Simulation summary

* orthorhombic Au₂GeSeTe₂ (Cmc2₁): r2SCAN+rVV10 magnetization M 0.00 μB/atom
* NbSn (P63/mmc): DFT-r2SCAN magnetization M 0.00 μB/atom
* trigonal Cu₂Ni₇ (P3̄m1): DFT-r2SCAN (remark: the magnetic order is undecided) magnetization M 0.54 μB/atom
* tetragonal copper magnesium tin sulfide (Cu₂MgSnS₄) (I4̄): DFT-r2SCAN magnetization M 0.00 μB/atom
* cubic NbW₇ (Im3̄m): DFT-r2SCAN magnetization M 0.00 μB/atom
* tetragonal As₃DyPt₄ (P4/mmm): DFT-r2SCAN (remark: 4f moments left out) magnetization M 0.00 μB/atom
* hexagonal C₁₈IrRh₁₇V₃₆ (P6̄m2): DFT-r2SCAN magnetization M 0.00 μB/atom
* cubic CrO₆Sr₂Ta (Fm3̄m): DFT-HSE06 magnetization M 0.00 μB/atom
* hexagonal AlMg₂Pt (P6₃/mmc): r2SCAN+rVV10 magnetization M 0.00 μB/atom
* La3Pd4As4 (Immm): DFT-r2SCAN magnetization M 0.00 μB/atom
* tetragonal MoPdZr₂ (P4/mmm): r2SCAN+rVV10 magnetization M 0.00 μB/atom
* orthorhombic Cu₇Pd (Cmmm): DFT-r2SCAN magnetization M 0.00 μB/atom
* monoclinic CdPd₁₆Si₁₅ (Cm): DFT-r2SCAN magnetization M 0.00 μB/atom
* monoclinic CuKTe₂ (P2₁/c): DFT-r2SCAN magnetization M 0.00 μB/atom
* monoclinic GdMnO₆Te (C2/c): DFT-r2SCAN magnetization M 0.00 μB/atom
* TlAlSiO4 (P21/c): DFT-r2SCAN magnetization M 0.00 μB/atom